We ran PBEsol on Ga diffusion along the Σ9 (221)[1-10] symmetric tilt grain boundary in fcc Au (remark: the same calculation in r2SCAN missed its lab check) and found that its segregation energy relative to the most stable site in bulk Au (negative = favourable) is -0.34 eV.
We ran r2SCAN+rVV10 on a free-standing (010) film of 8 cation layers cut from polar orthorhombic (Pca21) ZrO2 (polar axis c, with 2 H2O taken up on each face per 27 Å² cell) (remark: not checked against measurements; sensitive to the arrangement of H; the k-mesh can miss a band edge) and found that its mean electron affinity χ of the two faces, referenced to the bulk conduction band minimum is 2.80 eV.
When an O atom (in O2; bonded to O, and to Si of the surface; one of 2 alike) of reacted O2 (inserted into a surface Si-Si bond) on dimerized (100) surface of Si₀.₅Ge₀.₅ with (2×1) periodicity and one hydrogen atom adsorbed on each dimer atom (at a coverage of 0.82/nm²) is calculated with PBEsol ΔSCF on r2SCAN+rVV10 geometries (remark: one random arrangement of the alloy; other products may be lower; less sure, as electrons probably drifted into a level that the hole pulls down), the O 1s core-electron binding energy (CEBE) from the adsorbate-free substrate's vacuum level on a scale anchored to one measured line is 536.31 eV.
When the reaction N(CH₃)₂* + O* → CH₃NCH₂* + OH* on the Mo(110) surface is calculated with r2SCAN+rVV10//rev-vdW-DF2 (remark: not checked against measurements), the reaction energy relative to isolated adsorbed species, without coadsorbate interactions is 0.26 eV.
When one impact of a neutral 6.8 eV Xe atom on clean Pt(111) (polar angle of incidence 45°, impact parameters of 1.72 Å and 1.99 Å with respect to two first-layer Pt atoms, surface temperature 0 K, depth counted downward from the top host atom) is calculated with r2SCAN molecular dynamics (remark: one trajectory, not a mean), the distance of the incident particle from the nearest target atom 1.3 fs into the simulation is 4.45 Å, the distance of the incident particle from the nearest target atom 24 fs into the simulation is 4.07 Å, the distance of the incident particle from the nearest target atom 44.4 fs into the simulation is 3.56 Å, the distance of the incident particle from the nearest target atom 64.9 fs into the simulation is 3.01 Å, the distance of the incident particle from the nearest target atom 85.7 fs into the simulation is 2.51 Å and the distance of the incident particle from the nearest target atom 108.5 fs into the simulation is 2.23 Å.
When the C primary knock-on atom (PKA) in cubic C (carbon) in Fd3̄m (PKA bonded to 4 C, 184-atom supercell, T = 0 K, recoil about 3° off [100] and 52° from the direction to a bonded neighbor, impact parameter 0.2 Å with the C atom 3.5 Å ahead) is calculated with r2SCAN molecular dynamics (remark: not checked against measurements; run without spin, though a magnetic state lies lower), the stored energy of the relaxed damage for a recoil energy of 32.6 eV is 18.74 eV.
We ran r2SCAN-D4//ωB97X-D3(BJ) on the gas-phase dissociative ionization e⁻ + AlH(OMe) → AlH + OCH3⁺ (rearranged) + 2 e⁻ (remark: not checked against measurements) and found that its reaction threshold energy from thermochemistry at 0 K is 11.00 eV.
We ran ωB97M-V//ωB97X-D3(BJ) on gaseous MoBr2(CO)4 (name: dibromotetracarbonylmolybdenum) and found that its Mo 4d character of the vertically ionized orbital is 60 %, its Br 4p character of the vertically ionized orbital is 32 % and its r.m.s. radius of the orbital that loses an electron on vertical ionisation is 1.9 Å.
When Si–C bond oxidation by H₂O₂ in aqueous solution for the Si(OH)₃-CH₃ cluster model of low-k organosilicate glass (3 extra explicit H2O, [etchant] = 1 M, multistep oxidation pathway) is calculated with ωB97M-V/SMD//B3LYP-D4 (remark: this method missed its lab check; probably too high, as this functional overestimates saddles with a long O-O bond), the Gibbs energy of activation at 25 °C taken as the largest increase from the reactants or any preceding minimum is 174.4 kJ/mol, the decadic logarithm of the Eyring–Polanyi rate per bond in s⁻¹ at 25 °C with etchant at 1 mol dm⁻³ is -17.8 and the common logarithm of the per-bond second-order rate constant k2 in L mol⁻¹ s⁻¹ (Eyring theory, 25 °C, infinite dilution) is -17.8.
We ran rev-vdW-DF2//r2SCAN+rVV10 on SiH3(NEt2) adsorbed on hydroxylated α-Al2O3(0001), with 15.3 bridging OH per nm² (non-dissociative adsorption, θ = 0.73 nm⁻²) (remark: not checked against measurements) and found that its Ead (negative values indicate attraction to the surface) is -0.66 eV.
We ran HSE06 on r2SCAN geometries on an O atom (neighbours Zn at 1.89 Å (which has 3 O), Zn at 2.01 Å (4 O), Zn at 2.07 Å (4 O), Ga at 2.08 Å (4 O); 2.62 Å from the defect) at an O vacancy (charge +1; the missing O was bonded to 1 Ga and 3 Zn; nearest metals Ga at 1.9 Å, Zn at 2.2 Å, Zn at 2.3 Å, Zn at 2.5 Å and Zn at 3.5 Å) in amorphous gallium-zinc oxide (1:2 Ga:Zn) (remark: not checked against measurements; a learned potential made the glass; it may ionize in a larger cell; this form is never the stable one in HSE06) and found that its isotropic component of the ¹⁷O hyperfine tensor is -121 MHz, its ¹⁷O hyperfine coupling Axx (smallest-magnitude principal value) is -112 MHz, its intermediate-magnitude principal value of the ¹⁷O hyperfine tensor is -112 MHz and its principal ¹⁷O HFCC (largest in magnitude) is -140 MHz.
We ran optB88-vdW//rev-vdW-DF2 on SiH₃F_ads → SiH₂F_ads + H_ads on silicon-terminated NbSi₂(101̄2) (remark: not checked against measurements) and found that its reaction energy relative to isolated adsorbed species, without coadsorbate interactions is -0.41 eV.
We ran HSE06 on Ir on Si's site in 4H-SiC in P63mc (in its lowest form at each charge) (remark: not checked against measurements) and found that its algebraically smallest eigenvalue of Pij, the elastic dipole tensor, in the 0 charge state (positive if the crystal expands) is 6.1 eV, its P2 (q = 0), elastic dipole tensor eigenvalue with P1 ≤ P2 ≤ P3 (positive for expansion) is 6.1 eV and its elastic dipole tensor, max. principal value (q = 0, > 0 for expansion) is 13.3 eV.
When an isolated system of one neutral hydrogen atom and one neutral carbon atom (lowest electronic state found, head-on collision, vs. center-of-mass energy) is calculated with scalar-relativistic MP2 (remark: not checked against measurements), the distance of closest approach at 1 eV is 0.747 Å, the distance of closest approach at 3 eV is 0.699 Å, the distance of closest approach at 10 eV is 0.595 Å, the distance of closest approach at 30 eV is 0.4562 Å, the distance of closest approach at 100 eV is 0.2849 Å and the distance of closest approach at 300 eV is 0.1495 Å.
We ran RPBE//rev-vdW-DF2 on SiH₄(ads) → SiH₃(ads) + H(ads) on MoSi₂(112) (tetragonal, Si termination, F precoverage 14.5 nm⁻²) (periodic surface cell of 1.24 square nanometres) (remark: the surface itself rearranges; the layer has a lower arrangement that the search missed; the barrier may be too high, as the path starts above the reactants' lowest state; the saddle has no imaginary mode on a rigid slab; the layer rearranges into a higher form than its reference, and a lower one may exist; may include a further rebuilding of the surface; the reactant is unbound in this method, so this means little) and found that its barrier height from the adsorbed reactant to the transition state is 1.75 eV.
When InCl₂⁻ formation by electron attachment to gas-phase InCl₂Br with loss of a neutral bromine atom is calculated with B2GP-PLYP-D3(BJ)//ωB97X-D3(BJ) (remark: not checked against measurements), the reaction threshold energy from thermochemistry at 0 K is -0.19 eV.